DFT results

Within HSE06, a (311) film of Li2O (about 14 Å thick, with Na for the outermost Li) is found to have a computed band gap of 2.39 eV.

V₃C (Cmcm) was studied in PET-MAD-S 1.6 (machine-learned potential), where its bulk modulus equals 218 GPa.

Within r2SCAN, the (010) surface of LaTaN2O (Pbcm) (11.2 Å film) is found to have an electron affinity of 3.38 eV.

Within PET-OMat-S+D3(BJ) (machine-learned potential), hexagonal CsVCl3 (P63/mmc) (remark: not the ground state) is found to have a formation energy of -1.78 eV per atom.